An ordered monolayer of the thiol C18H38S (R-SH → RS* + H*, R = octadecyl, H* on a surface anion) on bare anatase TiO2(101) slab was studied in BEEF-vdW on rev-vdW-DF2 geometries (remark: not checked against measurements; a small difference, which magnifies errors; at one density or more, not every molecule is bonded to the surface; at one density or more, protons moved, so the layer isn't quite the equation's product), where its differential reaction energy per molecule from 3.45 to 5.17 molecules/nm² (negative = favorable) equals -1.4 eV. An ordered monolayer of the carboxylic acid C5H10O2 (R-COOH → RCOO* + ½ H2, R = butyl) on bare TiN(100) was studied in BEEF-vdW on rev-vdW-DF2 geometries (remark: not checked against measurements; a small difference, which magnifies errors), where its differential reaction energy per molecule from 3.20 to 3.74 molecules/nm² (negative = favorable) equals -2.6 eV and its differential reaction energy per molecule from 3.74 to 4.48 molecules/nm² (negative = favorable) equals -2.4 eV. An inhibitor layer of pinacolborane (bound by HBpin + H* → BC6H12O2* + H2) on amorphous SiO2 with 4.1 OH per nm² (1.45 nm² cell) was studied in HSE06-D3(BJ)//r2SCAN+rVV10 (remark: r2SCAN+rVV10 missed its lab check on layers' densities and losses; one patch of a glass that a learned potential made; sensitive to the site; the slab has a lower form; this layer may not form), where its mean reaction energy of the molecules added between 0 and 0.7 per nm² equals -1.77 eV, its mean reaction energy of the molecules added between 0.7 and 1.4 per nm² equals -1.16 eV, its mean reaction energy of the molecules added between 1.4 and 2.1 per nm² equals -1.29 eV, its mean reaction energy of the molecules added between 2.1 and 2.8 per nm² equals -0.90 eV and its mean reaction energy of the molecules added between 2.8 and 3.4 per nm² equals -0.06 eV. Within rev-vdW-DF2, an ordered monolayer of the thiol C11H24OS (R-SH → RS* + H*, R = 11-hydroxyundecyl, H* on a surface anion) on alpha-phase Al2O3 with a clean exposed (0001) plane (remark: not checked against measurements; a small difference, which magnifies errors) is found to have a differential reaction energy per molecule from 2.56 to 3.41 molecules/nm² (negative = favorable) of -2.6 eV and a differential reaction energy per molecule from 3.41 to 5.11 molecules/nm² (negative = favorable) of -2.3 eV. Within BEEF-vdW on rev-vdW-DF2 geometries, an ordered monolayer of the carboxylic acid C19H38O2 (R-COOH → RCOO* + ½ H2, R = octadecyl) on bare (110)-oriented tungsten surface (remark: not checked against measurements; a small difference, which magnifies errors) is found to have a differential reaction energy per molecule from 4.04 to 4.72 molecules/nm² (negative = favorable) of -5.5 eV. Within ωB97M-V//r2SCAN+rVV10, an inhibitor layer of butylamine (bound by BuNH2 + OH* → C4H10N* + H2O) on amorphous HfO2 with 6.7 OH per nm² (1.19 nm² cell) (remark: r2SCAN+rVV10 missed its lab check on layers' densities and losses; one patch of a glass that a learned potential made; the full layer is unfavourable at 200 °C and 100 Pa) is found to have a mean reaction energy of the molecules added between 3.3 and 4.2 per nm² of 0.27 eV and a mean reaction energy of the molecules added between 4.2 and 5 per nm² of 0.93 eV. An inhibitor layer of 3-hexyne (bound by hexyne + H* → C6H11*) on m-ZrO2(-111) hydroxylated with 4.5 bridging OH nm⁻² (1.33 nm² cell) was studied in optB88-vdW//r2SCAN+rVV10 (remark: r2SCAN+rVV10 missed its lab check on layers' densities and losses; sensitive to the site; this layer may not form), where its mean reaction energy of the molecules added between 0 and 0.8 per nm² equals -1.91 eV, its mean reaction energy of the molecules added between 0.8 and 1.5 per nm² equals -2.05 eV, its mean reaction energy of the molecules added between 1.5 and 2.3 per nm² equals -1.90 eV, its mean reaction energy of the molecules added between 2.3 and 3 per nm² equals -1.96 eV and its mean reaction energy of the molecules added between 3 and 3.8 per nm² equals -1.12 eV. An ordered monolayer of the silanetriol C4H12O3Si (O-H* + R-Si(OH)3 → O-Si(OH)2R* + H2O, R = butyl) on β-Si3N4(0001) surface bearing 6.0 OH and 6.0 NH per square nanometer was studied in r2SCAN+rVV10 on rev-vdW-DF2 geometries (remark: not checked against measurements; the silanes aren't cross-linked; a small difference, which magnifies errors), where its differential reaction energy per molecule from 2.00 to 4.00 molecules/nm² (negative = favorable) equals -0.7 eV. An inhibitor layer of butanethiol (bound by BuSH + OH* → C4H9S* + H2O) on non-crystalline Ta2O5 with 4.7 surface OH groups per square nanometer (1.27 nm² cell) was studied in HSE06-D3(BJ)//r2SCAN+rVV10 (remark: r2SCAN+rVV10 missed its lab check on layers' densities and losses; one patch of a glass that a learned potential made; the full layer is unfavourable at 200 °C and 100 Pa; the slab has a lower form), where its mean reaction energy of the molecules added between 2.4 and 3.1 per nm² equals -0.17 eV and its mean reaction energy of the molecules added between 3.1 and 3.9 per nm² equals 0.21 eV. An ordered monolayer of the phosphonic acid C2H7O3P (R-PO(OH)2 → RPO3H* + ½ H2, R = ethyl) on bare Cu(100) was studied in optB88-vdW on rev-vdW-DF2 geometries (remark: not checked against measurements; a small difference, which magnifies errors), where its differential reaction energy per molecule from 3.94 to 4.51 molecules/nm² (negative = favorable) equals -2.1 eV. An inhibitor layer of butylphosphonic acid (bound by BuPO3H2 → PC4H10O3* + H*) on clean C54-TiSi2(001) surface (1.57 nm² cell) was studied in rev-vdW-DF2//r2SCAN+rVV10 (remark: r2SCAN+rVV10 missed its lab check on layers' densities and losses; sensitive to the site; the slab has a lower form), where its mean reaction energy of the molecules added between 0 and 0.6 per nm² equals -3.34 eV, its mean reaction energy of the molecules added between 0.6 and 1.3 per nm² equals -3.40 eV, its mean reaction energy of the molecules added between 1.3 and 1.9 per nm² equals -2.80 eV, its mean reaction energy of the molecules added between 1.9 and 2.6 per nm² equals -2.88 eV, its mean reaction energy of the molecules added between 2.6 and 3.2 per nm² equals -2.72 eV and its mean reaction energy of the molecules added between 3.2 and 3.8 per nm² equals -2.20 eV. Within optB88-vdW//r2SCAN+rVV10, an inhibitor layer of (diethylamino)trimethylsilane (bound by SiMe3(NEt2) → C4H10N* + SiC3H9*) on Mo (110), bare (1.54 nm² cell) (remark: r2SCAN+rVV10 missed its lab check on layers' densities and losses) is found to have a mean reaction energy of the molecules added between 0 and 0.7 per nm² of -2.40 eV, a mean reaction energy of the molecules added between 0.7 and 1.3 per nm² of -2.36 eV and a mean reaction energy of the molecules added between 1.3 and 2 per nm² of 0.88 eV. Within HSE06-D3(BJ)//r2SCAN+rVV10, an inhibitor layer of butanal (bound by butanal + H* → C4H9O*) on Si(100)-(2×1), with one H on each dimer atom (1.18 nm² cell) (remark: r2SCAN+rVV10 missed its lab check on layers' densities and losses; this layer may not form) is found to have a mean reaction energy of the molecules added between 0 and 0.8 per nm² of -1.95 eV, a mean reaction energy of the molecules added between 0.8 and 1.7 per nm² of -1.93 eV, a mean reaction energy of the molecules added between 1.7 and 2.5 per nm² of -2.03 eV, a mean reaction energy of the molecules added between 2.5 and 3.4 per nm² of -2.05 eV, a mean reaction energy of the molecules added between 3.4 and 4.2 per nm² of -1.88 eV and a mean reaction energy of the molecules added between 4.2 and 5.1 per nm² of -2.04 eV. Within r2SCAN+rVV10, an inhibitor layer of acetylacetone (enol) (bound by Hacac → C5H7O2* + ½ H2) on Pt (111), bare (1.67 nm² cell) (remark: this method missed its lab check on layers' densities and losses; the first product reacted further) is found to have a mean reaction energy of the molecules added between 0 and 0.6 per nm² of -1.41 eV, a mean reaction energy of the molecules added between 0.6 and 1.2 per nm² of -1.38 eV, a mean reaction energy of the molecules added between 1.2 and 1.8 per nm² of -1.25 eV, a mean reaction energy of the molecules added between 1.8 and 2.4 per nm² of -1.01 eV and a mean reaction energy of the molecules added between 2.4 and 3 per nm² of -0.30 eV. Within r2SCAN+rVV10 on rev-vdW-DF2 geometries, an ordered monolayer of the amine C4H11N (R-NH2 → RNH2*, R = butyl) on bare monoclinic WO3(001) (remark: not checked against measurements; a small difference, which magnifies errors) is found to have a differential reaction energy per molecule from 1.84 to 3.69 molecules/nm² (negative = favorable) of -1.9 eV. An ordered monolayer of the phosphonic acid C6H2F5O3P (R-PO(OH)2 → RPO3H* + H*, R = pentafluorophenyl, H* on a surface anion) on unmodified Cu2O (111) surface was studied in rev-vdW-DF2 (remark: not checked against measurements; a non-stoichiometric surface may be more stable; a small difference, which magnifies errors; at one density or more, includes a rearrangement of the surface; at one density or more, a proton has passed between the heads, so the equation gives their average form), where its differential reaction energy per molecule from 2.15 to 3.23 molecules/nm² (negative = favorable) equals -2.8 eV. An inhibitor layer of butanethiol (bound by BuSH + OH* → C4H9S* + H2O) on amorphous-like RuO2 layer on Ru(0001) with 3.8 surface OH per nm² (modelling Ru's native oxide) (1.57 nm² cell) was studied in r2SCAN+rVV10 (remark: this method missed its lab check on layers' densities and losses; one patch of a glass that a learned potential made; sensitive to the site), where its mean reaction energy of the molecules added between 0 and 0.6 per nm² equals -1.60 eV, its mean reaction energy of the molecules added between 0.6 and 1.3 per nm² equals -1.51 eV and its mean reaction energy of the molecules added between 1.3 and 1.9 per nm² equals -1.40 eV. Within optB88-vdW on rev-vdW-DF2 geometries, an ordered monolayer of the amine C6H7N (R-NH2 → RNH2*, R = phenyl) on bare Ru(0001) (remark: not checked against measurements; a small difference, which magnifies errors; at one density or more, not every molecule is bonded to the surface) is found to have a differential reaction energy per molecule from 3.97 to 4.54 molecules/nm² (negative = favorable) of 0.0 eV. An ordered monolayer of the phosphonic acid C8H19O3P (R-PO(OH)2 → RPO3H* + ½ H2, R = octyl) on bare Ag(111) was studied in optB88-vdW on rev-vdW-DF2 geometries (remark: not checked against measurements; a small difference, which magnifies errors), where its differential reaction energy per molecule from 3.47 to 3.97 molecules/nm² (negative = favorable) equals -2.6 eV and its differential reaction energy per molecule from 3.97 to 4.63 molecules/nm² (negative = favorable) equals -1.7 eV. An ordered monolayer of the alcohol C8H18O (R-OH → RO* + ½ H2, R = octyl) on bare Co(0001) was studied in BEEF-vdW on rev-vdW-DF2 geometries (remark: not checked against measurements; a small difference, which magnifies errors), where its differential reaction energy per molecule from 3.81 to 4.76 molecules/nm² (negative = favorable) equals 0.0 eV and its differential reaction energy per molecule from 4.76 to 5.44 molecules/nm² (negative = favorable) equals 0.3 eV. Within r2SCAN+rVV10, an inhibitor layer of aniline (bound by aniline + OH* → C6H6N* + H2O) on amorphous MoO3 with an OH density of 4.1 nm⁻², as a model of native Mo oxide (1.46 nm² cell) (remark: this method missed its lab check on layers' densities and losses; one patch of a glass that a learned potential made; this layer may not form) is found to have a mean reaction energy of the molecules added between 0 and 0.7 per nm² of -0.11 eV, a mean reaction energy of the molecules added between 0.7 and 1.4 per nm² of 0.24 eV, a mean reaction energy of the molecules added between 1.4 and 2 per nm² of 0.06 eV, a mean reaction energy of the molecules added between 2 and 2.7 per nm² of 0.07 eV and a mean reaction energy of the molecules added between 2.7 and 3.4 per nm² of 0.69 eV.